DFT results

[r2SCAN+rVV10] amorphous BH (atomic ratio B:H = 78:22, mass density 1.967 g cm⁻³) (remark: a learned potential made the glass; the alloy has partly unmixed): harmonic heat capacity (100 K) = 0.171 J/(g K), harmonic heat capacity (150 K) = 0.404 J/(g K), harmonic heat capacity (200 K) = 0.686 J/(g K), harmonic heat capacity (250 K) = 0.971 J/(g K), harmonic heat capacity (300 K) = 1.23 J/(g K), harmonic heat capacity (400 K) = 1.64 J/(g K)
[r2SCAN+rVV10] amorphous Sn65Zn22W13 oxide (remark: a learned potential made the glass): harmonic heat capacity (500 K) = 0.442 J/(g K), harmonic heat capacity (600 K) = 0.457 J/(g K)
[r2SCAN+rVV10] amorphous Te0.49Se0.39Si0.12 (remark: a learned potential made the glass; this method failed its lab check; its conductivities tend to be low): Allen-Feldman thermal conductivity (600 K) = 0.129 W/(m K)
[r2SCAN+rVV10] amorphous Te0.4Se0.35Ge0.25 (remark: a learned potential made the glass; this method failed its lab check; its conductivities tend to be low): Allen-Feldman thermal conductivity (100 K) = 0.117 W/(m K), Allen-Feldman thermal conductivity (150 K) = 0.122 W/(m K), Allen-Feldman thermal conductivity (200 K) = 0.124 W/(m K), Allen-Feldman thermal conductivity (250 K) = 0.125 W/(m K), Allen-Feldman thermal conductivity (400 K) = 0.126 W/(m K), Allen-Feldman thermal conductivity (500 K) = 0.126 W/(m K)
[r2SCAN+rVV10] amorphous Ti39Y35Zr26 oxide (remark: a learned potential made the glass): harmonic heat capacity (100 K) = 0.201 J/(g K), harmonic heat capacity (150 K) = 0.317 J/(g K), harmonic heat capacity (200 K) = 0.406 J/(g K), harmonic heat capacity (250 K) = 0.472 J/(g K), harmonic heat capacity (300 K) = 0.520 J/(g K), harmonic heat capacity (400 K) = 0.580 J/(g K)
[r²SCAN] amorphous Co59B29Ga7C5 (remark: a learned potential made the glass; this method failed its lab check): vibrational thermal conductivity at 300 K = 0.82 W/(m K)
[r²SCAN] amorphous Hf0.81Al0.19Ox (remark: a learned potential made the glass): static dielectric constant = 17.709
[r2SCAN with HSE06's shift] amorphous Ge0.36Te0.3As0.27P0.07 (remark: a learned potential made the glass; this method failed a lab check: Tauc gap, between like materials): computed Tauc gap = 0.553 eV
[HSE06] amorphous hafnium-silicon-nitrogen-oxygen (18.2 at.% Hf, 18.2 at.% Si, 18.2 at.% N and 45.5 at.% O), lead dopant on a hafnium site (remark: this method failed its lab check in oxides; a learned potential made the glass): standard deviation over sites of the transition level above valence band (0/-1) = 0.37 eV, standard deviation over sites of the transition level above valence band (-1/-2) = 0.39 eV, standard deviation over sites of the transition level above valence band (0/-2) = 0.30 eV
[r2SCAN+rVV10] amorphous tin gallium indium oxide (Ga/(Sn+Ga+In) = 0.17, In/(Sn+Ga+In) = 0.1) (remark: a learned potential made the glass): harmonic heat capacity (100 K) = 0.160 J/(g K), harmonic heat capacity (150 K) = 0.240 J/(g K), harmonic heat capacity (200 K) = 0.303 J/(g K), harmonic heat capacity (250 K) = 0.350 J/(g K), harmonic heat capacity (300 K) = 0.385 J/(g K), harmonic heat capacity (400 K) = 0.430 J/(g K)
[r2SCAN+rVV10] amorphous CH (atomic ratio C:H = 74:26, mass density 2.023 g cm⁻³) (remark: a learned potential made the glass; this method failed its lab check; its conductivities tend to be low): Allen-Feldman thermal conductivity (100 K) = 0.379 W/(m K), Allen-Feldman thermal conductivity (150 K) = 0.643 W/(m K), Allen-Feldman thermal conductivity (200 K) = 0.891 W/(m K), Allen-Feldman thermal conductivity (250 K) = 1.11 W/(m K), Allen-Feldman thermal conductivity (400 K) = 1.58 W/(m K), Allen-Feldman thermal conductivity (500 K) = 1.77 W/(m K)
[r2SCAN+rVV10] amorphous silicon calcium oxynitride (Si0.94Ca0.06O0.277N1.109) (remark: a learned potential made the glass): Cahill-Pohl minimum thermal conductivity at 300 K = 1.5 W/(m K), Cahill-Pohl minimum thermal conductivity at high temperature = 2.2 W/(m K), longitudinal speed of sound = 9.29 km/s, transverse speed of sound = 5.39 km/s